When the reaction O(g) → O(surface) on clean Al(111) surface after uptake of 4.8 O atoms/nm² (0.83 nm² surface cell) is calculated with r2SCAN+rVV10 (remark: this method missed its lab check), the ΔEr averaged over coverage from 0 to this value is -7.66 eV. We ran r2SCAN+rVV10 on Pt_2 on single-layer WSe2 (putative global minimum, unreacted with the surface) (remark: this method missed its lab check; the flat form isn't level) and found that its cluster binding energy per atom vs. separated adatoms on the surface (positive = bound) is 0.23 eV, its single-atom removal energy, referenced to an isolated adatom on the surface is 0.45 eV, its E/atom above the bulk metal is 3.21 eV and its per-atom atomization energy of the supported cluster, to free atoms and the bare surface is 2.90 eV. When a Zn atom (bonded to 4 O; 2.44 Å from the defect) at interstitial H (charge -1; as a hydroxyl; nearest metals Zn at 2.3 Å, In at 2.4 Å, Zn at 2.4 Å, Zn at 2.5 Å and Zn at 2.8 Å) in amorphous InGaZnO4 (a-InGaZnO4) is calculated with HSE06 on r2SCAN geometries (remark: such values missed their lab check; a learned potential made the glass; it may ionize in a larger cell; metals trap two of the electrons, and in HSE06 such forms are almost never as stable as charge +1; includes a lasting rearrangement of the glass), the zinc-67 quadrupolar coupling C_Q is 23.9 MHz. When an O atom (neighbours Ga at 1.85 Å (which has 4 O), Ga at 1.88 Å (4 O), In at 2.12 Å (5 O); 3.12 Å from the defect) at an O vacancy (charge +2; the missing O was bonded to 1 In and 2 Ga; nearest metals Ga at 2.2 Å, In at 2.6 Å, Ga at 3.0 Å, Zn at 3.4 Å and In at 3.5 Å) in amorphous indium gallium zinc oxide with an atomic ratio of In:Ga:Zn = 1:3:2 is calculated with DFT-r2SCAN (remark: such values missed their lab check; a learned potential made the glass; includes a lasting rearrangement of the glass), the nuclear quadrupole coupling constant C_Q of ¹⁷O is 4.00 MHz and the asymmetry parameter η of the electric field gradient tensor is 0.17. When the gas-phase reaction Ti(CH3)2Cp2 → TiCp2 + C2H6 is calculated with PBE0-D3(BJ) (remark: the same calculation in ωB97M-V missed its lab check on main-group barriers; the products need a change of spin), the ΔH‡_298 (single step) is 156.2 kJ mol⁻¹ and the activation entropy at 298 K and 1 bar (one step) is -10 J/(mol K). We ran LAK ΔSCF on r2SCAN geometries on a Ga atom (neighbours O at 1.89, 1.92, 1.92, 1.98 and 1.99 Å; nearest metal Ga at 3.03 Å) in amorphous In-Ga-Zn oxide (In:Ga:Zn = 5:1:6) (defect-free, quenched sample 3) (remark: not checked against measurements; a learned potential made the glass) and found that its ΔEB(Ga 2p) with respect to the pristine-film Ga average is 0.07 eV. We ran r2SCAN on r2SCAN+rVV10 geometries on a surface Al atom (bonded to 3 O, and to C of the adsorbate; 0.6 Å above the adsorbate-free surface's top heavy atom; one of 2 alike) beside reacted AlMe3 (split into CH3Al (on O) and 2 × CH3 (on Al)) on bare α-Al2O3 (0001) substrate (surface concentration Γ = 0.73 nm⁻²) (remark: other products may be lower) and found that its ground-state q_Bader(Al) is 2.43 e and its Al Bader charge (core-hole state, incl. hole charge) is 2.79 e. We ran DFT-r2SCAN on Ta at the coincidence interface of Ru(0001) with Al-terminated α-Al2O3(0001) (most stable site, one solute atom per 0.76 nm², matched at 3:1 surface cells, rotated by 30°, Al2O3 strained by -1.6% and -1.6%) (remark: an idealized interface, with no sites tried inside the Al2O3; a lower structure may exist; a lower, rearranged form isn't counted) and found that its minimum Ta-Ru distance from the solute is 2.63 angstrom, its Bader charge of the Ta solute is 1.46 e and its Voronoi atomic volume of segregated Ta is 14.0 Å3.